Calculated properties

1. D03 Fe3Ga (Fm-3m), Ge at the Fe position (next to 8 Fe), 16.7% Ge doping: PBEsol+DMFT largest persistent d-electron local moment in the paramagnet 2.240 Bohr magnetons, max. instantaneous d moment 2.552 Bohr magnetons